Compound; Symmetry; System; Theory; Bond length C-W (at the defect) [Å]
HfZrO4; Pc; C on O's site next to W on Hf's site, polar orthorhombic phase, Hf and Zr in alternate (001) planes, charge -1, at a 3-fold site of O, C1 symmetry; HSE06 at r2SCAN's lattice; 1.785